Simulation summary

r²SCAN+rVV10 run on (101) surface of α-cristobalite SiO₂ with 4.9 Q³ silanols/nm², gain peak (mostly the umbrella of CH3 bonded to Si) in the infrared difference spectrum (after less before, reacting groups only, field normal to the surface, 20 cm-1 line width) of the step O-H* + SiMe3(NMe2) → O-SiMe3* + HNMe2, cell area 1.6 nm² (remark: such values missed their lab check in r2SCAN+rVV10; the product may have lower forms) finished: harmonic wavenumber = 1278 cm-1